First-principles data

HSE06 on r2SCAN geometries predicts that an O atom (bonded to 1 In and 2 Ga; 2.55 Å from the defect) at an O vacancy (charge 0; the missing O was bonded to 2 Ga and 2 Zn; nearest metals Ga at 1.2 Å, Zn at 1.8 Å, Zn at 1.9 Å, Ga at 2.6 Å and Ga at 2.9 Å) in amorphous InGaZnO4 of low density (5.53 g/cm³) (remark: such values missed their lab check; a learned potential made the glass) has a C_Q(¹⁷O) of 5.17 MHz.